Formula; Space group; Method; V/N [Å³/atom]
PtCu5Al4; P3m1; EAM (force field); 14
VPt2Se5Te; P3m1, no. 156; r2SCAN+rVV10; 22